An O atom (bonded to 2 In, 1 Ga and 1 Zn at 1.85 to 2.30 Å) in amorphous InGaZnO4 (defect-free, quenched sample 3) was studied in r2SCAN with semicore states (remark: such values missed their lab check; a learned potential made the glass), where its quadrupole coupling C_Q of ¹⁷O equals -2.04 MHz.
Within LAK on r2SCAN geometries, an O atom (bonded to 2 Ga and 2 Zn; to 2 Ga and 1 Zn without the defect; 2.82 Å from the defect) at an O vacancy (charge +2; the missing O was bonded to 1 Ga and 3 Zn; nearest metals Zn at 2.0 Å, Zn at 2.3 Å, Zn at 2.5 Å, Ga at 3.2 Å and Ga at 3.2 Å) in amorphous oxide of Ga and Zn in the atomic ratio 1:1 (remark: such values missed their lab check; a learned potential made the glass; includes a lasting rearrangement of the glass) is found to have a quadrupole coupling C_Q of ¹⁷O of -3.44 MHz.